Calculated properties

rhombohedral antimony tritelluride, Be(Sb) defect by r²SCAN+rVV10 with HSE06 band edges (remark: this method missed its lab check) => highest stable charge state 0.00 e, lowest thermodynamically stable charge state -1 e
surface-bound atomic hydrogen on titanium (0001), 1.9 H atoms/nm², most stable site by RPBE on rescaled rev-vdW-DF2 geometries (remark: the same calculation in rev-vdW-DF2 missed its lab check on pure metals; magnetic, but relaxed without spin) => dissociative adsorption energy of gaseous H2 per H atom (negative for exothermic adsorption) -0.97 eV
gaseous Zn(OH)2, name: dihydroxozinc by binary-encounter-Bethe (BEB) theory on Hartree-Fock orbitals with an ωB97M-V threshold (remark: this method missed its lab check) => peak electron-impact TICS 6.49 Å²
the aqueous oxidation of the Si-Si bond of SiH(SiH3)F-SiH3 (a cluster model of silicon) by peracetic acid with HF, 3 further explicit waters, etchant at 1 mol/L, its parts already together, multistep oxidation by ωB97M-V/SMD//B3LYP-D4 (remark: this method missed its lab check) => free energy of the pre-reaction complex with respect to the isolated reactants at 25 °C 26.1 kJ/mol, free energy ΔG of the reaction intermediate referenced to infinitely separated reactants (adduct, 25 °C) 38.5 kJ/mol, Gibbs free energy of TS2 (Si–O bond formation, Si–Si and O–O bond cleavage, 3 H transfers) relative to the separated reactants at 25 °C 81.6 kJ/mol, Gibbs free energy change from the separated reactants to the product complex at 25 °C -513.1 kJ/mol
amorphous In-Zn oxide (In:Zn = 5:1), O atom (bonded to 3 In; 3.16 Å from the defect) at interstitial H (charge +1; as a hydroxyl; nearest metals In at 2.6 Å, In at 2.8 Å, In at 2.9 Å, In at 2.9 Å and In at 3.1 Å) by HSE06 on r²SCAN geometries (remark: such values missed their lab check; a learned potential made the glass) => electric quadrupole coupling constant C_Q of the O-17 nucleus 5.66 MHz
clean (111) surface of iridium, gain peak (mostly the rock of CH3 bonded to N; the lower in wavenumber of 2 such) in the infrared difference spectrum (after less before, reacting groups only, field normal to the surface, 20 cm-1 line width) of the step Hf(NMe2)4 → Hf(NMe2)3* + NMe2*, 1.0 nm² cell by r²SCAN+rVV10 (remark: such values missed their lab check in r2SCAN+rVV10; the product may have lower forms) => harmonic normal-mode frequency 1075 cm⁻¹
hydroxylated monoclinic ZrO2(001), with 7.5 bridging OH per nm², after replacing 3.7 OH per nm² by F, 1.07 nm² cell by r²SCAN+rVV10 => shift of the vacuum level from the unmodified surface, relative to the potential deep in the slab 0.73 eV
Si3H8* → SiH3SiH2SiH2* + H* on the Si-terminated NiSi2(111) surface with 5.2 CH2CHCH2/nm² preadsorbed, 1.15 nm² cell by RPBE//rev-vdW-DF2 (remark: not checked against measurements; the surface itself rearranges; the layer has a lower arrangement that the search missed; the search may have missed a lower arrangement of the layer) => reaction energy with each species adsorbed separately 0.57 eV
the reaction cyclo[CH(SiCl3)CHCHCHCH]* → (Cp)* + SiCl3* on Si/Ti-terminated C54-TiSi2(131) (axes a < b < c) by harmonic transition-state theory on rev-vdW-DF2 (remark: this method missed its lab check on barriers) => 200 °C forward rate constant, log10(k/s⁻¹) 9.8, 300 °C forward rate constant, log10(k/s⁻¹) 10.5, 400 °C forward rate constant, log10(k/s⁻¹) 11.0, log10 of the site-normalized backward rate constant in s⁻¹ at unit coverages, 300 °C -9.3, common logarithm of the reaction probability per molecule striking the surface from the gas at 300 °C 0.0
Ru_Si substitutional defect at the (114) symmetric [1-10]-tilt grain boundary in C11b WSi2, substituting for Si 1.7 Å from the boundary plane, one solute atom per 0.82 nm² by r²SCAN (remark: not checked against measurements) => E_seg vs. substitutional solute in bulk WSi2 (E_seg < 0: segregation favored) -2.38 eV
amorphous indium-zinc oxide (2:1 In:Zn), O atom (neighbours In at 2.10 Å (which has 5 O), In at 2.11 Å (3 O), In at 2.29 Å (6 O); 2.41 Å from the defect) at an O vacancy (charge 0; the missing O was bonded to 4 In; nearest metals In at 1.7 Å, In at 2.4 Å, In at 2.5 Å, In at 2.8 Å and Zn at 3.7 Å) by r²SCAN (remark: such values missed their lab check; a learned potential made the glass; includes a lasting rearrangement of the glass) => electric quadrupole coupling constant C_Q of the O-17 nucleus 5.21 MHz, electric field gradient asymmetry parameter 0.75
low quartz (silicon dioxide), Cu(i)–B(Si) complex, net spin 1 μB at charge -1 and 0 μB at charge -2, in a metastable form at charge -2 by HISS (remark: one charge is never the lowest (negative U); such values missed their lab check) => Franck–Condon energy EFC in final charge state -1, from the ground-state geometry of initial charge state -2 1.56 eV, Huang–Rhys factor in charge state -1, starting from the geometry of charge state -2 36, effective phonon frequency ħΩ for charge state -1 in the -1/-2 configuration coordinate diagram 37 meV, Franck–Condon energy EFC in final charge state -2, from the ground-state geometry of initial charge state -1 1.71 eV, Huang–Rhys factor in charge state -2, starting from the geometry of charge state -1 37, effective phonon frequency ħΩ for charge state -2 in the -1/-2 configuration coordinate diagram 41 meV